## Sn8Sb3 in R-3m
r2SCAN+rVV10 results
L*: 95
a* coordinate in CIELAB color space: 0.00
CIE b*: 0.00
metric chroma C*ab: 1

## SrCa2Ge6 in P6/mmm
r2SCAN meta-GGA results
L*: 76
a* coordinate in CIELAB color space: -2
CIE b*: -2
metric chroma C*ab: 2

## Sr2Ni2Ag in Immm
r2SCAN meta-GGA results
L*: 76
a* coordinate in CIELAB color space: 2
CIE b*: -1
metric chroma C*ab: 2

## Sr2Ru7B8 in P42/m
r2SCAN meta-GGA results
L*: 74
a* coordinate in CIELAB color space: 0.00
CIE b*: 2
metric chroma C*ab: 2